## La-substituted Pbca ZrO2 (antipolar orthorhombic), La/(all cations) = 6.25%, compensating O vacancy site fraction = 1.56%, stress-free, one quasi-random Zr30La2O63 cell
HSE06 on r2SCAN+rVV10 geometries results
remark: not checked against measurements
energy relative to the polar o-phase (Pca2_1): 0.1 meV per formula unit